DFT results

| formula | symmetry | case | functional | remark | result |
|---|---|---|---|---|---|
| SiH3SiH2(ads) on Mo(321) | - | - | rev-vdW-DF2 | an adsorbate has partly split; some starts fell apart, so it may be short-lived | net Bader charge of the adsorbate -0.91 e; change in work function due to adsorption of one adsorbate per 1.11 nm² 0.08 eV; maximum harmonic vibrational wavenumber of the adsorbate 2113 1/cm |
| SiF_ads → F_ads + Si_ads step on the Si-terminated Mo5Si3(110) surface | - | - | harmonic transition-state theory on optB88-vdW//rev-vdW-DF2 | the same calculation in rev-vdW-DF2 missed its lab check on barriers; the saddle has no imaginary mode on a rigid slab | log10 of the forward rate constant in s⁻¹ at 200 °C 1.3; log10 of the forward rate constant in s⁻¹ at 300 °C 3.2; log10 of the forward rate constant in s⁻¹ at 400 °C 4.6; lg(k_rev/s⁻¹) at 300 °C, site-normalised, unit coverages 8.1 |
| Mg2Ni3Si | R-3m, rhombohedral | crystal structure from r2SCAN | r2SCAN meta-GGA | - | Sharvin conductance per unit area through the (0001) plane 0.678 ×10¹⁵ S/m²; Sharvin conductance per unit area through the (10-10) plane 0.344 ×10¹⁵ S/m²; Sharvin conductance per unit area through the (11-20) plane 0.336 ×10¹⁵ S/m²; Sharvin conductance per unit area through the (10-11) plane 0.361 ×10¹⁵ S/m² |
| methylated amorphous SiO2 (a model of SiOCH), with 2.8 Si-CH3 and 1.4 OH per nm², carrying the product of O-H* + Ru(dmbd)(CO)3 → O-Ru(CO)3(dmbd·H)* | - | H2 adsorbed, 1.45 nm² cell | transition-state theory on ωB97M-V//r²SCAN+rVV10 | not checked against measurements; one patch of a glass that a learned potential made; the slab may have a lower form | log10 of the rate coefficient for molecular desorption in s⁻¹ at 150 °C 12.7; log10 of the rate coefficient for molecular desorption in s⁻¹ at 250 °C 12.7; log10 of the rate coefficient for molecular desorption in s⁻¹ at 350 °C 12.7; log10 of the rate coefficient for molecular desorption in s⁻¹ at 450 °C 12.6 |
| Ru(0001), with a full layer of H in fcc hollows | - | surface Ru atom (bonded to 4 H and 9 Ru; 0.1 Å above the adsorbate-free surface's top heavy atom) beside intact adsorbed O2, coverage 0.99 per nm² | PBEsol ΔSCF on r²SCAN+rVV10 geometries | at best metastable, as a reacted form is lower; a bond of the surface opens | binding energy Eb of the ruthenium 3d5/2 level with respect to the Fermi energy after calibration to one experimental line 279.90 eV; Ru 3d5/2 binding energy shift relative to the substrate peak -0.09 eV |
| Pca21 Hf0.5Zr0.5O2(001) capacitor with LaO-terminated LaNiO3(001) electrodes under short-circuit boundary conditions | - | 8 cation planes thick, ordered alloy, cubic perovskite LaNiO3 strained to fit the film, abrupt single-domain model, polarization counted from cubic fluorite | LDA on r²SCAN+rVV10 geometries | the same calculation in HSE06 missed its lab check; the electrode is strained by up to 6.2%; an electrode reconstructed | n-type SBH (polarization away from the interface) 2.68 eV; electron SBH at the interface on the head side of the polarization vector 2.34 eV; hole injection barrier at the electrode from which the polarization points away 1.28 eV; hole Schottky barrier height with polarization pointing toward the interface 1.61 eV |
| gas-phase dissociative electron attachment e⁻ + ZnMe(OMe) → ZnMe + OCH3⁻ | - | - | B2GP-PLYP-D3(BJ)//ωB97X-D3(BJ) | not checked against measurements | thermodynamic energy threshold E_thr at 0 K 2.24 eV |
| amorphous In-Ga-Zn oxide (In:Ga:Zn = 3:2:1) | - | H atom (neighbours In at 1.93 Å (which has 5 O), In at 1.97 Å (5 O); nearest O at 2.66 and 2.67 Å) at an O vacancy holding one H (charge +1; as H on metal; the missing O was bonded to 2 In and 2 Ga; nearest metals Ga at 2.1 Å, In at 2.2 Å, In at 2.2 Å, Ga at 2.4 Å and In at 3.5 Å) | HSE06 on r²SCAN geometries | such values missed their lab check, which had only other elements; a learned potential made the glass; the sign means little, as η is near 1 | C_Q(²H) 0.032 MHz; EFG asymmetry parameter η 0.87 |
| gaseous Mo(OAc)2 | - | name: bis(acetato)molybdenum | binary-encounter-Bethe (BEB) theory on Hartree-Fock orbitals with an ωB97M-V threshold | not checked against measurements; Hartree-Fock's electronic state may differ from DFT's | total electron ionization cross section at 50 eV 15.9 Å²; total electron ionization cross section at 70 eV 17.7 Å²; total electron ionization cross section at 100 eV 18.0 Å²; total electron ionization cross section at 200 eV 15.2 Å²; total electron ionization cross section at 500 eV 9.36 Å²; total electron ionization cross section at 1000 eV 5.79 Å² |
| c-boron nitride | - | boron-site manganese (Mn_B), energetically preferred configuration in each charge state | HSE06 hybrid DFT | the spin is unsure; not checked against measurements | Ω_rel at q = 0 10.2 Å³; minimum dE_f/dε over defect orientations for biaxial tensile strain in the (001) plane, charge state 0 -496 meV/%; maximum dE_f/dε over defect orientations for biaxial tensile strain in the (001) plane, charge state 0 -356 meV/%; rate of change of the formation energy with uniaxial-stress tensile strain along [110], q = 0, lowest value over orientations -250 meV/%; strain derivative of the defect formation energy for uniaxial stress along [110] (tensile strain positive), charge state 0, maximum over defect orientations -180 meV/% |
| amorphous InGaZnO4 (cooled at 270 K/ps) | - | In atom (bonded to 5 O at 2.02 to 2.23 Å), defect-free, quenched sample 6 | HSE06 on r²SCAN geometries | such values missed their lab check, which had only other elements; a learned potential made the glass | ¹¹⁵In nuclear quadrupole coupling constant (C_Q) -301 MHz |
| formation of AlCl* and NiCl* from NiCl2* and Al* on the Al/Ni-terminated NiAl (110) facet | - | - | rev-vdW-DF2 | this method missed its lab check; a lower minimum lies just before the saddle | ΔE‡ from the separately adsorbed reactants 0.08 eV |